Computed values

Within DFT-PBEsol, gold on the zinc site (AuZn) (next to 6 Cu, 2 Pd and 4 Zn) in PdCu5Zn6 (space group C2/m) (substituted fraction x = 1/18) is found to have a lattice constant a of 3.894 Å, a lattice constant b of 11.69 Å, a lattice constant c of 6.709 Å, a mean distance from the doped site to its 12 nearest neighbours of 2.691 Å and a change in volume per atom of 1.066 %. Within DFT-r2SCAN, sodium on the magnesium site (NaMg) in Mg2PN3 (space group Cmc21) (substituted fraction x = 1/16) is found to have a lattice constant a of 9.772 Å, a lattice constant b of 5.686 Å, a lattice constant c of 4.704 Å, a mean distance from the doped site to its 4 nearest neighbours of 2.275 Å and a change in volume per atom of 1.004 %. Within DFT-r2SCAN, gallium on the aluminum site (GaAl) in Sc6Al2N (space group Fm-3m) (substituted fraction x = 1/8) is found to have a lattice constant a of 8.855 Å, a mean distance from the doped site to its 12 nearest neighbours of 3.125 Å and a change in volume per atom of -0.366 %. Within r2SCAN+rVV10, MnNb2S6 (space group C2/m) (remark: not the ground state) is found to have a lattice constant a of 12.04 Å, a lattice constant b of 3.296 Å, a lattice constant c of 9.943 Å, a density of 4.099 g/cm³, a mean distance to the nearest neighbour of 2.373 Å and a β of the conventional cell of 117.2 °. Within DFT-r2SCAN, Co5Al (space group P-62m) is found to have a lattice constant a of 4.326 Å and a lattice constant c of 4.109 Å. Within DFT-r2SCAN, yttrium on the platinum site (YPt) in Ti3Pt (space group Pm-3n) (25% Y-doped) is found to have a lattice constant a of 5.130 Å, a mean distance from the doped site to its 12 nearest neighbours of 3.002 Å and a change in volume per atom of 6.407 %. Within DFT-r2SCAN, Zr substituting for Ga in wolframite-type GaTaO4 (space group P2/c) (25% Zr) is found to have a lattice constant a of 4.658 Å, a lattice constant b of 5.626 Å, a lattice constant c of 5.049 Å, a mean distance from the doped site to its 6 nearest neighbours of 2.090 Å and a change in volume per atom of 4.031 %. Fr2CdSe2 (space group Ibam) was studied in DFT-r2SCAN, where its lattice constant a equals 7.759 Å, its lattice constant b equals 14.86 Å and its lattice constant c equals 7.061 Å. BiGaO3 (space group Pmc21) was studied in DFT-HSE06, where its lattice constant a equals 3.621 Å, its lattice constant b equals 5.869 Å, its lattice constant c equals 6.080 Å, its density equals 8.395 g/cm³, its mean distance to the nearest neighbour equals 1.945 Å and its shortest distance between two atoms equals 1.844 Å. Tantalum on the vanadium site (Ta_V) in tricalcium divanadate (Ca3V2O8) (space group C2/m) (substituted fraction x = 1/8) was studied in DFT-r2SCAN, where its lattice constant a equals 9.955 Å, its lattice constant b equals 5.544 Å, its lattice constant c equals 6.802 Å, its mean distance from the doped site to its 4 nearest neighbours equals 1.844 Å and its change in volume per atom equals 1.830 %. MoNi2Si3 (space group R3m) was studied in DFT-r2SCAN, where its lattice constant a equals 3.741 Å and its lattice constant c equals 20.21 Å. Within DFT-PBEsol, chlorine on the selenium site (ClSe) in Co2AuSe4 (space group I41/amd) (substituted fraction x = 1/16) is found to have a lattice constant a of 7.138 Å, a lattice constant c of 10.10 Å, a mean distance from the doped site to its 4 nearest neighbours of 2.453 Å and a change in volume per atom of 0.160 %. Ta3V2C5 (space group C2/m) was studied in DFT-r2SCAN, where its lattice constant a equals 10.24 Å, its lattice constant b equals 3.082 Å, its lattice constant c equals 7.564 Å, its density equals 11.26 g/cm³, its mean distance to the nearest neighbour equals 2.112 Å and its β of the conventional cell equals 119.5 °. Sn4Ge4SSe7 (space group Pm) was studied in r2SCAN+rVV10, where its lattice constant a equals 4.567 Å, its lattice constant b equals 7.864 Å and its lattice constant c equals 11.15 Å. MgAg2GaF7 (space group Pm) was studied in DFT-r2SCAN, where its lattice constant a equals 7.673 Å, its lattice constant b equals 7.253 Å and its lattice constant c equals 10.19 Å. Within DFT-r2SCAN, tungsten on the tantalum site (WTa) in ditantalum pentoxide (Ta2O5) (space group Pbam) (25% W-doped) is found to have a lattice constant a of 5.638 Å, a lattice constant b of 11.98 Å, a lattice constant c of 3.567 Å, a mean distance from the doped site to its 5 nearest neighbours of 1.897 Å and a change in volume per atom of -0.437 %.